Compound  Space group  System  Theory  Distance from the Sc atom to its nearest neighbour, S (charge +1) [Å]  Displacement of the Sc atom from the lattice site (charge +1) [Å]
cubic cadmium sulfide  F-43m  Sc atom occupying a Cd lattice site (Sc_Cd)  DD-RSH-CAM  2.45  0.03